Simulation summary

According to r2SCAN, Mg2TaPt3 [P4/mmm] has a V/N of 15.7 A^3/atom.

According to r2SCAN, SrPd2Ge2 [I4/mmm] has a ρ of 7.44 g/cm^3, an E_coh per atom of 4.28 eV atom⁻¹ and a total DOS at the Fermi energy of 0.53 per eV per atom.

According to r²SCAN+U, lithium cobaltate (LiCoO2) [Cccm] has a net spin moment of 0.00 μ_B/atom.

At the r2SCAN level, rubidium nickel tribromide (RbNiBr3) [P6_3/mmc] shows a largest local moment of 1.54 μ_B, a magnetization of 0.00 T and an energy gain of the FM state over the most stable alternative spin configuration of -10 meV per magnetic atom.

According to r2SCAN, Na2MnO2 [P-1] has a ρ of 3.23 g/cm^3 and an E_coh per atom of 3.84 eV atom⁻¹.

At the a learned potential, which relaxed it where DFT didn't level, MgVGe [P4/nmm] shows a MLIP-optimized volume of 16.79 A^3/atom, a formation energy E_f from a purely MLIP-based relaxation of -0.281 eV atom⁻¹ and a ΔE_hull from MLFF-only structural relaxation of 84 meV per atom.

At the PBE level, SmPdGa3 [I4mm] (remark: 4f moments left out) shows a net spin moment of 0.00 μ_B/atom.

At the HSE06 level, HgPd2F6 [R3] shows a calculated bandgap energy of 3.06 eV.